We ran HSE06+D3 on ZrF2 (zirconium difluoride) (P6_3/mmc, No. 194) and found that its HSE06 Raman shift of the most intense line is 456 cm^-1, its HSE06 differential Raman cross section per unit volume of the most intense peak above 50 cm⁻¹ is 1962.4 10⁻⁹ per cm and steradian, its HSE06-calculated total Raman efficiency S_tot for shifts above 50 cm⁻¹ without LO lines is 2043.2 10⁻⁹ per cm and steradian, its integrated intensity of the strongest Raman mode normalized to the total spectral area, calculated with HSE06 is 96 % and its maximum phonon frequency ω_max at Γ (HSE06, no NAC) is 548 cm^-1. When K5Ni2O4F (I4/mmm, No. 139) is calculated with DFT-HSE06, the HSE06 Raman shift of the most intense line is 166 cm^-1, the HSE06 differential Raman cross section per unit volume of the most intense peak above 50 cm⁻¹ is 71.7 10⁻⁹ per cm and steradian, the HSE06-calculated total Raman efficiency S_tot for shifts above 50 cm⁻¹ without LO lines is 173.0 10⁻⁹ per cm and steradian, the integrated intensity of the strongest Raman mode normalized to the total spectral area, calculated with HSE06 is 41 % and the maximum phonon frequency ω_max at Γ (HSE06, no NAC) is 909 cm^-1. When Ca2La(O2)2F3 (Cmcm, No. 63) is calculated with DFT-HSE06, the HSE06 Raman shift of the most intense line is 944 cm^-1, the HSE06 differential Raman cross section per unit volume of the most intense peak above 50 cm⁻¹ is 37.1 10⁻⁹ per cm and steradian, the HSE06-calculated total Raman efficiency S_tot for shifts above 50 cm⁻¹ without LO lines is 129.3 10⁻⁹ per cm and steradian, the integrated intensity of the strongest Raman mode normalized to the total spectral area, calculated with HSE06 is 29 % and the maximum phonon frequency ω_max at Γ (HSE06, no NAC) is 948 cm^-1. When Zr6CCl12 (R-3, No. 148) is calculated with DFT-HSE06 (remark: with a line 66% as strong at 228 cm⁻¹), the HSE06 Raman shift of the most intense line is 211 cm^-1. When BaZnP2Se6 (P312, No. 149) is calculated with DFT-HSE06, the HSE06 Raman shift of the most intense line is 219 cm^-1, the HSE06 differential Raman cross section per unit volume of the most intense peak above 50 cm⁻¹ is 3048.8 10⁻⁹ per cm and steradian, the HSE06-calculated total Raman efficiency S_tot for shifts above 50 cm⁻¹ without LO lines is 6673.4 10⁻⁹ per cm and steradian, the integrated intensity of the strongest Raman mode normalized to the total spectral area, calculated with HSE06 is 46 % and the maximum phonon frequency ω_max at Γ (HSE06, no NAC) is 471 cm^-1. When InSbS4 (P2/m) is calculated with HSE06+D3, the HSE06 Raman shift of the most intense line is 332 cm^-1, the HSE06 differential Raman cross section per unit volume of the most intense peak above 50 cm⁻¹ is 10825.5 10⁻⁹ per cm and steradian, the HSE06-calculated total Raman efficiency S_tot for shifts above 50 cm⁻¹ without LO lines is 14659.7 10⁻⁹ per cm and steradian, the integrated intensity of the strongest Raman mode normalized to the total spectral area, calculated with HSE06 is 74 % and the maximum phonon frequency ω_max at Γ (HSE06, no NAC) is 358 cm^-1. We ran DFT-HSE06 on Sr4La4Al6HfWO24 (C2/m, No. 12) (remark: with a line 91% as strong at 824 cm⁻¹) and found that its HSE06 Raman shift of the most intense line is 935 cm^-1. We ran DFT-HSE06 on GdAlO3 perovskite (Pnma) (remark: with a line 89% as strong at 240 cm⁻¹) and found that its HSE06 Raman shift of the most intense line is 323 cm^-1. We ran DFT-HSE06 on CaAl2O4 (monocalcium aluminate) (P2_1/m, No. 11) (remark: with a line 75% as strong at 253 cm⁻¹) and found that its HSE06 Raman shift of the most intense line is 449 cm^-1.